Simulation summary

- Y5Ge3 in P63/mcm, No. 193, Cr atom occupying a Ge lattice site, site fraction 1/12: vdW-DF (remark: doubtful: it includes the strain energy of another functional's geometry) energy of substitution 3.44 eV
- Sc4InGeC2 in P-6m2, No. 187, neutral Ge vacancy, 32-atom supercell, elemental reference states: PBEsol (remark: doubtful) formation energy E_f 1.57 eV